Calculated properties

formula & case & theory & remark & ¹⁷O C_Q [MHz] \\
\hline
amorphous InGaZnO$_{4}$ with a low mass density of 4.75 g cm⁻³ & O atom (bonded to 2 Ga and 1 Zn at 1.80 to 2.12 Å), pristine, quenched model 6 & r2SCAN with semicore states & such values missed their lab check; a learned potential made the glass; the sign means little, as η is near 1 & 5.35 \\